We ran rev-vdW-DF2 on the reaction CH2CHCH* → CHCHCH* + H* on Co/Si-terminated CoSi2(110) and found that its r(C···H) of the scissile bond in the transition structure is 1.77 Å, its magnitude of the TS imaginary frequency with the slab atoms held fixed is 675 cm-1, its net QTAIM charge on the adsorbate in the transition state is -1.48 e and its ZPE correction to Ea,fwd is -0.16 eV.
When the formation of cyclo[CCHCHCHCHCH]* and OH* from C6H6* and O* on the (110) surface of tungsten is calculated with rev-vdW-DF2, the r(C···H) of the scissile bond in the transition structure is 1.58 Å, the H–O distance in the transition state, forming bond is 1.16 Å, the magnitude of the TS imaginary frequency with the slab atoms held fixed is 1080 cm-1, the net QTAIM charge on the adsorbate in the transition state is -1.93 e and the ZPE correction to Ea,fwd is -0.12 eV.
When the reaction CH3NC* → CH2NC* + H* on Ni(111) is calculated with rev-vdW-DF2, the r(C···H) of the scissile bond in the transition structure is 1.58 Å, the magnitude of the TS imaginary frequency with the slab atoms held fixed is 887 cm-1, the net QTAIM charge on the adsorbate in the transition state is -0.58 e and the ZPE correction to Ea,fwd is -0.15 eV.
When CH3OH(ad) → CH2OH(ad) + H(ad) on Cp/Mo(110) (Cp precoverage 2.3 × 10¹⁴ cm⁻²) (simulation cell of 1.75 nm² in the surface plane) is calculated with rev-vdW-DF2, the r(C···H) of the scissile bond in the transition structure is 1.45 Å, the magnitude of the TS imaginary frequency with the slab atoms held fixed is 1081 cm-1, the net QTAIM charge on the adsorbate in the transition state is -0.43 e and the ZPE correction to Ea,fwd is -0.18 eV.